* fifth transition state in the aqueous cleavage of the B-N bond of B(NH2)2-NHB(NH2)2 (a cluster model of boron nitride) by water (helped by H3PO4), 3 further explicit waters, etchant at 1 mol/L, associative path; at this point: B-N breaks: ωB97M-V/SMD//B3LYP-D4 bond order (Wiberg) of the B–N linkage to the departing fragment 0.19, net atomic charge of the boron centre from intrinsic atomic orbitals 0.82 e, leaving N atom charge (IAO) -0.80 e